Computed values

When In3AlAsSb3 (P3m1) (on the lattice of Ga3AlAsSb3) is calculated with hybrid DFT (HSE06), the calculated E$_{gap}$ is 0.4 eV.
When ordered Mg$_{0.75}$Cd$_{0.25}$O (C2/m) is calculated with DD-r2SCANH, the calculated E$_{gap}$ is 5.3 eV.
We ran hybrid DFT (HSE06) on WSi$_{2}$C$_{3}$ (Imm2) (+1.5% strain applied along the [001] axis) and found that its calculated E$_{gap}$ is 0.0 eV.
We ran vdW-DF3-opt1 on WCu$_{4}$ (C2/m) and found that its calculated E$_{gap}$ is 0.0 eV.